## Ta2PdS3Te2Se, free-standing 2D crystal
MACE-MPA-0 (machine-learned potential) results
mixing energy relative to isostructural PdTa2S3Se3 and PdTa2S3Te3 sheets: -5.907 meV/atom